{"formula": "gas-phase formation of Ti(CH3)Cl2I and HCl from Ti(CH3)Cl3 and HI by protonolysis", "xc": "CCSD(T)//ωB97X-D3(BJ)", "remark": "the same calculation in ωB97M-V missed its lab check on transition metals' reaction enthalpies", "ΔH of reaction at 298 K [kJ/mol]": 7.8}
{"formula": "amorphous mixed oxide of indium, gallium and zinc in the atomic proportions 3:1:1", "case": "In atom (bonded to 5 O; 2.89 Å from the defect) at interstitial H (charge +1; as a hydroxyl; nearest metals Zn at 2.4 Å, Zn at 2.4 Å, In at 2.7 Å, In at 2.9 Å and Ga at 3.0 Å)", "xc": "LAK on r2SCAN geometries", "remark": "such values missed their lab check, which had only other elements; a learned potential made the glass", "indium-115 quadrupolar coupling C_Q [MHz]": 164}
{"formula": "gaseous Cu(acac)(PF3)", "case": "name: (acetylacetonato)(trifluorophosphine)copper", "xc": "binary-encounter-Bethe (BEB) theory on G0W0 levels//ωB97X-D3(BJ)", "remark": "not checked against measurements", "total electron-impact ionization cross section Q_ion(10 eV) [Å²]": 0.354, "total electron-impact ionization cross section Q_ion(12 eV) [Å²]": 1.11, "total electron-impact ionization cross section Q_ion(15 eV) [Å²]": 2.76, "total electron-impact ionization cross section Q_ion(20 eV) [Å²]": 7.01, "total electron-impact ionization cross section Q_ion(30 eV) [Å²]": 14.4, "total electron-impact ionization cross section Q_ion(50 eV) [Å²]": 21.7}
{"formula": "La,Ti-codoped polar orthorhombic (Pca2_1) Hf0.5Zr0.5O2 with La on 12.5% and Ti on 6.25% of the cation sites and compensating vacancies on 3.12% of the O sites", "case": "zero stress, single Hf13Zr13La4Ti2O62 SQS, single domain, axis 1 ∥ long axis, axis 3 ∥ P (fluorite reference)", "xc": "DFT (PBEsol)", "remark": "not checked against measurements", "elastic stiffness C11 [GPa]": 267, "elastic stiffness C22 [GPa]": 335, "elastic stiffness C33 [GPa]": 326, "elastic stiffness C23 [GPa]": 121, "elastic stiffness C13 [GPa]": 84, "elastic stiffness C12 [GPa]": 121}
{"formula": "amorphous mixed oxide of indium, gallium and zinc in the atomic proportions 2:3:1", "case": "O atom (bonded to 1 In and 2 Ga at 1.82 to 2.25 Å), no defects, quench #3", "xc": "r2SCAN with semicore states", "remark": "such values missed their lab check; a learned potential made the glass", "oxygen-17 quadrupolar coupling C_Q [MHz]": 5.53}
{"formula": "bare Rh(111) substrate", "case": "ordered monolayer of the alkyne C12H5F17 (R-C≡CH → RCC* + ½ H2, R = 1H,1H,2H,2H-perfluorodecyl), Γ = 2.3 molecules nm⁻², 1/cell", "xc": "rev-vdW-DF2", "remark": "this kind of calculation missed its lab check; such changes were mostly too negative", "work function change upon coating [eV]": -0.04}
{"formula": "amorphous SiO2 bearing 4.1 OH groups per square nanometer", "case": "surface O atom (bonded to Si, and to Nb of the adsorbate; 0.2 Å below the adsorbate-free surface's top heavy atom) beside the adsorbed product of the step O-H* + O-NbF4* → (O)2NbF3* + HF (earlier: NbF5 monomer binds at O-H and loses F as HF), 0.69 nm⁻² coverage", "xc": "r2SCAN+rVV10", "remark": "one small patch, and a learned potential made the glass; the surface is metastable, as it has a lower form; the product may have lower forms", "d_O-Si [Å]": 1.65, "interatomic distance of the O-Nb bond (substrate to adsorbate) [Å]": 1.88}
{"formula": "diffusion of the pair of substitutional P and a vacancy on Si sites along the coincidence interface of tetragonal WSi2(110) with Ti-terminated TiN(111)", "case": "4:9 coincidence cell, rotation angle 0.2°, TiN strained by 1.2% and 0.4%", "xc": "DFT (r2SCAN)", "remark": "this method missed its lab check; an idealized interface", "segregation energy relative to the same defect in bulk WSi2 (negative = favourable) [eV]": -1.26}
{"formula": "amorphous In2O3", "case": "In atom (bonded to 5 O at 2.05 to 2.26 Å), defect-free, quenched sample 5", "xc": "LAK on r2SCAN geometries", "remark": "such values missed their lab check, which had only other elements; a learned potential made the glass", "indium-115 quadrupolar coupling C_Q [MHz]": 207}
{"formula": "ditantalum nitride (Ta2N)", "sg": "P-3m1", "case": "suspended 0.47 nm diameter [2-1-10]-oriented nanowire, wire stoichiometry Ta2N2, 4 atoms in the 1D unit cell", "xc": "PBEsol on rescaled r2SCAN geometries", "Fermi-level density of states D(EF) after broadening (EF lying in the energy gap) [states/(eV atom)]": 0.918}
{"formula": "amorphous In-Ga-O with In:Ga = 2:1", "case": "O atom (bonded to 2 In and 1 Ga; 3.46 Å from the defect) at interstitial H (charge -1; as a hydroxyl; nearest metals Ga at 2.5 Å, In at 2.5 Å, In at 2.9 Å, In at 2.9 Å and Ga at 2.9 Å)", "xc": "LAK on r2SCAN geometries", "remark": "such values missed their lab check; a learned potential made the glass; metals trap two of the electrons, and in HSE06 such forms are almost never as stable as charge +1; includes a lasting rearrangement of the glass", "oxygen-17 quadrupolar coupling C_Q [MHz]": 3.46}
{"formula": "amorphous Ga-Zn-O with Ga:Zn = 1:5", "case": "Zn atom (bonded to 4 O and 1 H; to 4 O without the defect; 1.74 Å from the defect) at interstitial H (charge -1; as H on metal; nearest metals Zn at 1.7 Å, Zn at 1.7 Å, Zn at 2.2 Å, Zn at 2.8 Å and Zn at 3.4 Å)", "xc": "HSE06 on r2SCAN geometries", "remark": "such values missed their lab check; a learned potential made the glass; usually not the lowest form at this charge", "QCC C_Q for Zn-67 [MHz]": 14.0}
{"formula": "4H-silicon carbide", "case": "magnesium substituting for silicon complexed with interstitial carbon (Mg(Si)–C(i)), at the k site of Si, total magnetic moment 1 μ_B for q = -1 and 0 μ_B for q = -2", "xc": "hybrid DFT (HSE06)", "total mass-weighted distortion ΔQ (-1/-2) [amu^½ Å]": 0.87, "maximum displacement of any atom between the q = -1 and q = -2 geometries [Å]": 0.08}
{"formula": "hydroxyl-covered (0001) face of hexagonal La2O3 with an areal density of 10.0 OH nm⁻²", "case": "reaction O-H* + Si2Cl6 → O-Si(SiCl3)Cl2* + HCl (first ligand exchange; SiCl3 = trichlorosilyl), in-plane supercell area 1.20 nm²", "xc": "RPBE//r2SCAN+rVV10", "remark": "not checked against measurements", "precursor-state adsorption energy before reaction (negative = bound) [eV]": -0.84, "ΔE_rxn from the separated reactants to the separated products [eV]": -0.41, "E_rxn at the most stable site found (separated products vs. separated reactants) [eV]": -0.55}
{"formula": "cubic yttria", "case": "nitrogen substituting for oxygen complexed with a vacant yttrium site (N(O)–Va(Y)), C1-symmetric defect with net charge -3", "xc": "RPBE at r2SCAN's lattice", "interatomic distance d_N–Y from the defect N, averaged over 2 adjacent Y atoms [Å]": 2.221}
{"formula": "baddeleyite-type hafnia", "case": "scandium substituting for hafnium complexed with a hydrogen interstitial (Sc(Hf)–H(i)), energetically preferred configuration in each charge state", "xc": "hybrid DFT (HSE06)", "remark": "the pair may not be bound; not checked against measurements", "ΔEf (q = -2, EF = E_VBM) at a hydrostatic volume change ΔV/V0 = -1.5% [meV]": 110, "ΔEf (q = -2, EF = E_VBM) at a hydrostatic volume change ΔV/V0 = +1.5% [meV]": -71, "change in defect formation energy at +2% biaxial strain in the (001) plane for charge state -2, with the Fermi level at the VBM [meV]": -257, "strain-induced shift in formation energy for charge state q = -2 with EF at the valence band maximum, uniaxial stress along [100], ε = -1% [meV]": 135, "strain-induced shift in formation energy for charge state q = -2 with EF at the valence band maximum, uniaxial stress along [100], ε = +1% [meV]": -128}
{"formula": "excess nitrogen atom in a-Ta50N32O18", "case": "in one cell, at the highest saddle of the easiest endless path, with nearby atoms Ta 1.95, Ta 1.96, Ta 2.02, Ta 2.15 Å away, without zero-point energy", "xc": "PBEsol on rescaled r2SCAN geometries", "remark": "not checked against measurements; exchange with the host's own atoms wasn't searched, and may be easier; for H in metallic glasses such barriers are mostly above the measured ones; a learned potential made the glass", "energy barrier to permeation per permeating atom measured from gas-phase N2 [eV]": 0.54}
{"formula": "rhombohedral Sb2Te3", "sg": "R-3m", "case": "interstitial Fe, with the pure elements as reservoirs", "xc": "rev-vdW-DF2 with HSE06 band edges", "remark": "an unsure finite-size correction; a lower state may be missing; not checked against measurements", "formation energy (EF = Eg/2) [eV]": 1.35, "most stable charge state with the Fermi level at midgap [e]": 0.00}
{"formula": "NH3-assisted hydrolysis of the Si–N bond in the silicon nitride cluster model Si(NH2)(OH)2-NHSiH3 in aqueous solution", "case": "extra explicit waters: 3, etchant: 1 M, mechanism: associative, path: alternative to the lowest found", "xc": "r2SCAN-D4/SMD//B3LYP-D4", "remark": "this method missed its lab check; ωB97M-V's Si-N barriers are far below those from measured etch rates", "ΔG‡ at 25 °C (maximum rise in G from the reactants or any prior minimum) [kJ/mol]": 41.1}
{"formula": "La,Sc-codoped t-ZrO2 (P42/nmc) with 3.12% La and 3.12% Sc on the cation sublattice and 1.56% of O sites vacant for charge compensation", "case": "stress-free, Zr30LaScO63 SQS supercell, one configuration", "xc": "r2SCAN+rVV10", "average Bader charge of La [e]": 2.15, "average Bader charge of Zr [e]": 2.69, "average Bader charge of Sc [e]": 2.12, "average Bader charge of O [e]": -1.35}
{"formula": "the reaction Ru(cymene)(chd)* → Ru(chd)* + cymene* on Ru(0001) precovered with 5.0 O per nm²", "case": "1.59 nm² cell, chd: 1,3-cyclohexadiene, cymene: p-cymene", "xc": "harmonic transition-state theory on rev-vdW-DF2", "remark": "this method missed its lab check on clean surfaces' barriers; DFT didn't follow the whole path; may be too fast, as any rise to the separated fragments isn't counted", "decadic logarithm of the forward rate coefficient in s⁻¹ at 200 °C": 2.5, "decadic logarithm of the forward rate coefficient in s⁻¹ at 300 °C": 4.1, "decadic logarithm of the forward rate coefficient in s⁻¹ at 400 °C": 5.2}
{"formula": "nickel (Ni)", "sg": "Fm-3m", "case": "suspended (100)-oriented film, 2.94 nm in thickness,, number of atomic layers: 17, T: 300 K, transport axis: [011]", "xc": "RPBE on rescaled PBEsol geometries", "remark": "not checked against measurements", "Sharvin conductance per unit width with EF shifted by -0.2 eV [G₀/nm]": 55.8, "Sharvin conductance per unit width with EF shifted by -0.1 eV [G₀/nm]": 57.7, "Sharvin conductance per unit width with EF shifted by +0.1 eV [G₀/nm]": 60.3, "Sharvin conductance per unit width with EF shifted by +0.2 eV [G₀/nm]": 52.7}
{"formula": "Ti2AlC", "sg": "P63/mmc", "case": "cleavage on the (11-20) plane, MAX-phase structure, cut between atomic planes 1.53 Å apart, with Ti, Al and C outermost on both sides", "xc": "DFT (r2SCAN)", "bonds cut per unit area of the cleavage plane [per nm²]": 33.1, "constrained (uniaxial-strain) modulus M normal to the plane [GPa]": 324}
{"formula": "cubic SrTiO3", "sg": "Pm-3m", "case": "Zn on Ti's site", "xc": "DD-RSH-CAM", "transition level ε(2-/0) measured from the VBM [eV]": 1.24, "transition level ε(2-/0) measured down from the CBM [eV]": 3.03}
{"formula": "HZO (HfZrO4)", "sg": "Pc", "case": "lanthanum substituting for hafnium complexed with yttrium substituting for hafnium (La(Hf)–Y(Hf)), polar orthorhombic phase, Hf and Zr in alternate (001) planes, charge -1, spin 1/2, about C1 symmetry, nucleus: Zr with 7 O at 2.03 to 2.28 Å, 2.07 Å from the atom with the most spin", "xc": "hybrid DFT (HSE06)", "remark": "this charge is never the stable one", "⁹¹Zr quadrupole coupling constant CQ [MHz]": -16.6, "asymmetry of the EFG tensor": 0.65, "Voronoi spin population of the atom [electrons]": -0.015, "s-projected spin magnetization within the atom's PAW sphere [electrons]": -0.003, "Np↑ − Np↓ in the atom's PAW sphere [electrons]": -0.001, "d contribution to the site's PAW-sphere spin magnetisation [electrons]": -0.011}
{"formula": "amorphous InGaZnO4 with no adsorbates", "case": "band of the rock of CH3 bonded to two Zn (the higher in wavenumber of 2 such; one mode per cell) at the reacting site after the step AlMe2* → AlMe* + Me* (earlier: AlMe3 monomer dissociates at its bond to Me), 1.2 nm² per periodic cell", "xc": "r2SCAN+rVV10", "remark": "not checked against measurements; one small patch, and a learned potential made the glass; the product may have lower forms", "out-of-plane IR intensity per cell [km/mol]": 0.9}
{"formula": "N diffusion along the coincidence interface of Ru(0001) with bcc Ta(110)", "case": "coincidence lattice with 6:5 surface cells, θ = 19.5°, ε(Ta) = 0.2%, -1.8%", "xc": "DFT (PBEsol)", "remark": "the same calculation in r2SCAN missed its lab check; an idealized interface; the defect probably lies lower away from the interface; a lower state lies just beyond the searched zone", "energy difference between interstitial N and the most stable state of N there [eV]": 0.00}
{"formula": "clean germanium (001) surface with a 2×1 reconstruction", "case": "reaction GeH3SiH3(g) → GeH2SiH3* + H* (dissociative adsorption) at the two atoms of one dimer (bare Ge and bare Ge), in-plane supercell area 2.56 nm²", "xc": "rev-vdW-DF2//r2SCAN+rVV10", "remark": "r2SCAN+rVV10 missed its lab check on barriers", "surface reaction barrier from the adsorbed reactant, E_act [eV]": 0.61, "ΔE‡ measured from the infinitely separated reactants [eV]": 0.10, "Ea,rev [eV]": 1.65, "ΔE‡_overall, largest rise from any state to a subsequent one [eV]": 0.61}
{"formula": "interstitial oxygen (O) at the metastable coincident interface between N-terminated WC-type TaN(0001) and Al-terminated θ-CuAl2(001)", "case": "1 solute per 1.08 nm², 3:15 surface unit cell match, twist angle 15°, TaN strain 0.1% and -3.7%", "xc": "RPBE", "remark": "the same calculation in r2SCAN missed its lab check; an idealized interface, with no sites tried inside the TaN; the clean interface may be only metastable; a lower structure may exist; the fracture surfaces are metastable; the conductor would break within itself first", "effect of solute on work of separation, per solute atom, Rice-Wang (positive = cohesion-enhancing, negative = embrittling), CuAl2-side fracture surface carrying the solute [eV]": 0.11}
{"formula": "amorphous SiOCN with 11 at.% H (Si40O40N18C10H14 model)", "case": "reaction Si-C + H2S → Si-SH + H-C of one molecule with one Si-C bond, at a 1.98 Å bond chosen for low transition-state and product energies, attacked Si: 2 O + 1 N + 1 C, leaving C: 2 H + 2 Si at 97°, 109° and 140° to the bond", "xc": "r2SCAN on r2SCAN+rVV10 geometries", "remark": "barely checked against measurements; the glass is a bond-switching model; probably about 0.2 eV too low, to judge by coupled cluster on molecules; includes a lasting rearrangement of the glass", "ΔE‡ (relative to the separated gas molecule and glass) [eV]": 1.52}
{"formula": "interstitial O near the Al2O3–In0.5Ga0.5As(001) interface (As-terminated In0.5Ga0.5As)", "case": "0.4 Å into the In0.5Ga0.5As from interface 1, the upper As-terminated (001) face of In0.5Ga0.5As against Al2O3, bonded to 3 Al at charge 0, bonded to 3 Al at charge -2", "xc": "TASK", "remark": "one site in one model; one charge is only metastable; the defect moves or rebonds away from this site; its depth differs with its charge; the same calculation in HSE06 missed its lab check", "Et − Ev (0/-1), In0.5Ga0.5As [eV]": -1.27}
{"formula": "elementary step SiH3Cl* → SiH2Cl* + H* on the Ir-precovered (19.1 per nm²) Si-terminated IrSi(011) surface, axes b < a < c", "case": "slab cell with a surface area of 1.57 nm²", "xc": "r2SCAN+rVV10//rev-vdW-DF2", "remark": "not checked against measurements; it may split as it lands; an adsorbed state may be short-lived", "ΔEr (each adsorbed species calculated separately) [eV]": -2.01}